## clean molybdenum (110) surface, reaction EtI → I* + C2H5* (EtI = iodoethane), 1.12 nm² supercell, gas pressure 10 Pa
transition-state theory on optB88-vdW//r2SCAN+rVV10 results
remark: r2SCAN+rVV10 missed its lab check on sticking probabilities; a lower path may exist; with estimated vibrations
log10 of the net rate per site in s⁻¹, ignoring competing reactions (150 °C): 4.3
log10 of the net rate per site in s⁻¹, ignoring competing reactions (250 °C): 4.3
log10 of the net rate per site in s⁻¹, ignoring competing reactions (350 °C): 4.2
log10 of the net rate per site in s⁻¹, ignoring competing reactions (450 °C): 4.2

## bare NiAl(110), Si atom (bonded to H and 3 N) of intact adsorbed SiH(NMe2)3, coverage 1.08 per nm²
r2SCAN ΔSCF on r2SCAN+rVV10 geometries results
remark: not checked against measurements; at best metastable, as a reacted form is lower; the hole is probably overscreened in this small cell
core-level Si 2p3/2 binding-energy shift (relative to Si bonded to H and 3 N in gaseous SiH(NMe2)3, after adding the adsorbate-free surface's work function): 0.89 eV
final-state (screening) part of the Si 2p3/2 shift (relative to Si bonded to H and 3 N in gaseous SiH(NMe2)3, after adding the adsorbate-free surface's work function): -1.87 eV

## otherwise H-covered Si(001)-2×1, reaction NH3(g) → NH2* + H* (dissociative adsorption) at the two atoms of one dimer (bare Si and bare Si), 2.36 nm² cell
rev-vdW-DF2//r2SCAN+rVV10 results
remark: r2SCAN+rVV10 missed its lab check on barriers
activation barrier (from the adsorbed state): 0.77 eV
transition-state energy (relative to the separated reactants): -0.51 eV
reverse barrier: 1.69 eV

## an isolated pair of neutral Sr and La atoms, lowest electronic state found, head-on collision, by centre-of-mass energy
scalar-relativistic CCSD(T) results
remark: not checked against measurements; less sure, as one determinant describes the pair poorly
distance of closest approach (at 1 eV): 2.668 Å
distance of closest approach (at 3 eV): 2.301 Å
distance of closest approach (at 3000 eV): 0.500 Å

## the gas-phase dissociative electron attachment e⁻ + HfOI → HfI⁻ + O
B2GP-PLYP-D3(BJ)//ωB97X-D3(BJ) results
remark: not checked against measurements
thermochemical threshold energy at 0 K: 7.02 eV

## rock salt MgO, substitutional C impurity at the O site (C$_{O}$), charge 0, spin 1, about D3d symmetry, nucleus: O with 6 Mg at 2.08 to 2.11 Å, 3.03 Å from the atom with the most spin, mean of 6 alike
PBEsol on HSE06 geometries results
isotropic ¹⁷O hyperfine coupling a: -0.23 MHz
axial ¹⁷O hyperfine coupling b (A∥ = a + 2b): -1.17 MHz
quadrupole coupling eQVzz/h of ¹⁷O: 0.47 MHz
net spin on the atom (in its Voronoi cell): 0.011 electrons

## stack of Al2SiO5 on GaN(0001), interface (1): Al$_2$SiO$_5$/GaN, GaN surface orientation (0001), Ga-face
HSE06 hybrid DFT results
remark: one small model of the interface; this method missed its lab check
valence band offset (VBM of GaN less that of amorphous Al2SiO5): 0.78 eV
conduction band offset (CBM of amorphous Al2SiO5 less that of GaN): 1.72 eV

## H_i near the Al$_2$O$_3$/GaN(0001) interface, 3.7 Å inside the amorphous Al$_2$O$_3$ from interface 1, where it meets the Ga face (0001) of GaN, charge +1 geometry bonded to 1 O, charge -1 geometry bonded to 2 Al
HISS results
remark: one site in one model; shallow levels aren't counted; its depth differs with its charge
stable charge with the Fermi level at the VBM of GaN: 1 e
stable charge with the Fermi level at the CBM of GaN: -1 e